Computed values

## BN in F-43m, no. 216, carbon interstitial, at the global minimum of its migration energy profile
DFT (PBEsol) results
remark: not checked against measurements
relaxation volume (charge state +2, electron reservoir at the VBM): 11.0 Å³
relaxation volume for q = +2, EF at the CBM: 11.8 Å³

## CHNH(ads) → CNH(ads) + H(ads) on hexagonal MoSi2(10-11) (Si termination)
optB88-vdW//rev-vdW-DF2 results
remark: not checked against measurements
reaction energy with each species adsorbed separately: 0.42 eV

## indium zinc oxide (amorphous, 1 In per 3 Zn), O atom (neighbours Zn at 2.02 Å (which has 4 O), Zn at 2.04 Å (4 O), Zn at 2.05 Å (4 O), In at 2.20 Å (5 O); 2.07 Å from the defect) at an O vacancy (charge +2; the missing O was bonded to 1 In and 3 Zn; nearest metals Zn at 1.9 Å, In at 2.6 Å, Zn at 2.7 Å, Zn at 2.7 Å and Zn at 3.1 Å)
LAK ΔSCF on r2SCAN geometries results
remark: not checked against measurements; a learned potential made the glass; without the cell's charged background, about 0.2 eV higher per unit of positive charge
O 1s core-level binding energy shift relative to the O average in the defect-free film: 0.59 eV

## bare Ru(0001) surface, reaction [C2H3O2]* + HfI4 → I* + [C2H3O2]HfI3* at a full inhibitor layer of acetic acid (bound by AcOH → C2H3O2* + ½ H2; 7.6 per nm²), less one molecule per cell,, 1.57 nm² supercell, gas pressure 10 Pa
transition-state theory on rev-vdW-DF2//r2SCAN+rVV10 results
remark: not checked against measurements; a higher saddle may lie on the way; from a constrained structure, not a true saddle; the top may be a constrained point on the way into the layer; with estimated vibrations
log k (base 10, k in s⁻¹) for the surface reaction from the adsorbed state at 250 °C: 6.5

## Ir in Fm-3m, in tension along [100], other stresses relaxed
RPBE results
remark: the same calculation in r2SCAN missed its lab check; in r2SCAN an instability sets in before the peak
ideal tensile strength σ_ideal at the first Cauchy stress maximum: 45.2 GPa

## gas-phase dissociative ionization e⁻ + InMeF(dmp) → InF(dmp) + CH3⁺ + 2 e⁻, dmp: 3-dimethylaminopropyl
r2SCAN-D4//ωB97X-D3(BJ) results
remark: not checked against measurements
0 K thermochemical threshold energy: 12.60 eV

## amorphous In-Ga-Zn-O (In:Ga:Zn = 2:1:1), In atom (bonded to 5 O; 2.75 Å from the defect) at an O vacancy (charge 0; the missing O was bonded to 3 In and 1 Ga; nearest metals In at 1.5 Å, In at 1.9 Å, Ga at 2.4 Å, In at 2.8 Å and Zn at 3.2 Å)
r2SCAN meta-GGA results
remark: such values missed their lab check, which had only other elements; a learned potential made the glass; includes a lasting rearrangement of the glass
C_Q(¹¹⁵In): 152 MHz
asymmetry ηQ of the quadrupole coupling tensor: 0.81

## SiCl4(ads) on clean Ta(110), molecular adsorbate, areal density 0.81 nm⁻²
r2SCAN+rVV10 results
remark: this method missed its lab check; at best metastable, as a reacted form is lower in r2SCAN+rVV10
adsorbate binding energy Eb (more negative = stronger binding): -0.51 eV